HSE06 gives Mn₃Mg₂O₈ (space group R3̄m, rhombohedral) a calculated band gap of 3.59 eV.

r2SCAN gives RhMgTeO₆ (space group P3̄1c, trigonal) a Fermi-level DOS including spin-orbit effects of 0.35 per eV per atom.

r2SCAN predicts that Al₃ZnTi₅ (space group P6₃/mcm, hexagonal) has a volume dependence of the magnetic moment, ∂ln m/∂ln V of 3.25 and a bulk modulus B of 117 GPa.

r2SCAN+U predicts that CoTlCl₃ (space group Pbca, orthorhombic) has a K0 of 22 GPa.

r2SCAN + spin-orbit coupling gives CaKRb₃Cl₆ (space group R3̄c, rhombohedral) a r²SCAN energy gap with spin-orbit interaction of 5.87 eV.

r2SCAN predicts that Pt₈CoMn₂ (space group C2/m, monoclinic) has a local magnetic moment on Co of 2.30 Bohr magnetons.

r2SCAN+U gives IrMnAc₂O₈ (space group P1̄, triclinic) an electron occupation of the 3d subshell per manganese atom of 4.8, an occupied Mn 3d band centre relative to the VBM of -4.15 eV, an electron occupation of the 6d subshell per actinium atom of 1.0, an occupied Ac 6d band centre relative to the VBM of -3.28 eV, an electron occupation of the 5f subshell per actinium atom of 0.4 and an occupied Ac 5f band centre relative to the VBM of -2.72 eV.

r2SCAN gives Ta2ZnGa2Al3 (space group P-4m2) a real dielectric function ε1(633 nm) of 15 and an imaginary part of the dielectric function at 633 nm of 18.

r2SCAN predicts that IrMn₂Si (space group F4̄3m, cubic) has a plasma energy of 3.18 eV, a Fermi velocity vF (rms) of 2.88 ×10⁵ m/s and a figure of merit ρ0λ of 14.9 ×10⁻¹⁶ Ω m².

r2SCAN+U gives Cr₄MgO₈ (space group R3̄m, rhombohedral) an average atomic basin volume of magnesium from Bader analysis of 5.2 Å³, an average atomic basin volume of chromium from Bader analysis of 7.3 Å³ and an average atomic basin volume of oxygen from Bader analysis of 13.6 Å³.

r2SCAN predicts that Ni12GeSi3 (space group P4/mmm) has a real dielectric function ε1(633 nm) of -14 and an imaginary part of the dielectric function at 633 nm of 31.

r2SCAN shifted to the HSE06 gap gives Pm(SeO3)Cl (space group Pnma) (remark: 4f levels left out) an optical absorption edge at 1 μm⁻¹ (direct transitions only) of 6.10 eV, a calculated absorption onset relative to the band gap of 0.08 eV, an optical absorption edge at 10 μm⁻¹ (direct transitions only) of 6.10 eV, a direct absorption coefficient at 589 nm of 0.00 per μm and a limiting efficiency of a 0.5-micrometre-thick solar cell based on the direct absorption spectrum of 0.0 %.

r2SCAN predicts that Ga₂ZnIr₃ (space group P4/mmm, tetragonal) has a mean net atomic charge of Ir from Bader analysis of -0.82 e, a mean net atomic charge of Zn from Bader analysis of 0.64 e and a mean net atomic charge of Ga from Bader analysis of 0.92 e.

r2SCAN predicts that ZnBaO₂ (space group Pna2₁, orthorhombic) has an energy separation ΔE to the next valence band of 0.00 eV.

r2SCAN predicts that Ru-99 Moessbauer spectrometry of ZnAgRu (space group P4/nmm, tetragonal) has a ruthenium isomer shift referenced to metallic ruthenium of -0.13 mm/s, a Mössbauer quadrupole coupling of ruthenium of -0.07 mm/s, an electric field gradient (EFG) Vzz at ruthenium nuclei of -0.93 ×10²¹ V/m² and an electric field gradient asymmetry η at the ruthenium nucleus of 0.00.

r2SCAN+U predicts that CoSr₂BaO₅ (space group I4/mcm, tetragonal) has a magnetic moment per atom of 0.00 μB per atom.